wurtzite zinc monoxide (space group P6$_3$mc, hexagonal), zinc-site copper neighboring an oxygen-site vacancy ($\mathrm{Cu_{Zn}}$–$\mathrm{V_{O}}$), charge +2, spin 1/2, about Cs symmetry, nucleus: Zn with 4 O at 1.96 to 2.02 Å, 3.09 Å from the atom with the most spin, mean of 2 alike by HSE06 -> ⁶⁷Zn quadrupolar coupling constant C$_Q$ 6.80 MHz, EFG asymmetry parameter η 0.29, net spin within the atom's Voronoi cell 0.001 electrons, d-orbital spin population in the atom's PAW sphere 0.001 electrons